Calculated properties

According to DFT (r2SCAN), an O atom (bonded to 4 In; 3.52 Å from the defect) at an O vacancy holding one H (charge -1; as H on metal; the missing O was bonded to 3 In; nearest metals In at 1.7 Å, In at 1.9 Å, In at 2.2 Å, In at 3.3 Å and In at 3.7 Å) in amorphous In2O3 (remark: not checked against measurements; a learned potential made the glass; the structure isn't a minimum in HSE06; it may ionize in a larger cell; metals trap two of the electrons, and in HSE06 such forms are almost never as stable as charge +1; without the cell's charged background, about 0.2 eV higher per unit of positive charge; with the core hole its sign may differ) has a ΔEB(O 1s, initial state) with respect to the pristine-film O average of -0.16 eV and a ΔEB(O 1s, initial state) with respect to the same site in the defect-free cell of -0.17 eV.
According to ωB97M-V//ωB97X-D3(BJ), gaseous PdMe(PMe3) (name: methyl(trimethylphosphine)palladium) (remark: not checked against measurements) has an electron affinity (adiabatic) of 1.28 eV.
According to RPBE ΔSCF on r²SCAN+rVV10 geometries, an F atom (bonded to Al of the surface; one of 3 alike) of reacted SF6 (split into F3S (with no bond to the surface) and 3 × F (on Al)) on adsorbate-free Al(111) (θ = 0.91 nm⁻²) (remark: not checked against measurements; other products may be lower) has a F 1s BE shift (after adding the work function of the surface without adsorbates, reference: F attached to S in SF6 vapor) of -6.79 eV.
At the hybrid DFT (HSE06) level, C_Si near the SiO2/Si3N4 interface (site with 1 N and 3 O neighbors in amorphous SiO2, 1.8 Å away from interface 2) (remark: one site in one model; a metastable level; includes a wider rearrangement of the stack; its depth differs with its charge; this method missed its lab check) shows an Et − Ev (-1/-2), a-Si3N4 of 2.85 eV, a thermodynamic transition level (-1/-2), energy below the conduction band minimum of amorphous Si3N4 of 1.59 eV, an Et − Ev (-1/-2), a-SiO2 of 5.19 eV and a thermodynamic transition level (-1/-2), energy below the conduction band minimum of amorphous SiO2 of 2.28 eV.